Calculated properties

orthorhombic CuC2P3 in Cmcm by rVV10 (remark: without LO-TO splitting) → maximum zone-center phonon frequency (no LO-TO splitting) 1239 cm⁻¹
tetragonal Fe2Co in I4/mmm, at 8 GPa by r²SCAN → electronic density of states near the Fermi level (within about 0.2 eV) 0.371 states/eV per atom, mean magnitude of the group velocity on the Fermi surface 5.792 10⁵ m/s, spin polarization P close to the Fermi level -25.44 %, largest local magnetic moment (spin contribution) 2.893 μ_B
orthorhombic NbCoMo4 in Cmmm by r²SCAN (remark: without LO-TO splitting) → maximum zone-center phonon frequency (no LO-TO splitting) 251 cm⁻¹
orthorhombic Cs2TlCl3 in Immm by HSE06 → formation energy -1.7 eV atom⁻¹